A surface Ge atom (bonded to H and 3 Ge; 0.4 Å below the adsorbate-free surface's top heavy atom) beside the adsorbed product of the step N2H4 → NHNH2* + H* (N2H4 dissociates at a bond to H) on clean Ge(100)-p(2×2) with buckled dimers (at a coverage of 0.78/nm²) was studied in HSE06 ΔSCF on r2SCAN+rVV10 geometries (remark: a 3p hole stands in for the 3d one; the product may have lower forms), where its BE(Ge 3d5/2) relative to E_vac of the surface prior to adsorption (single-line experimental calibration) equals 33.63 eV and its EB(Ge 3d5/2) − EB(substrate Ge 3d5/2) equals -0.20 eV.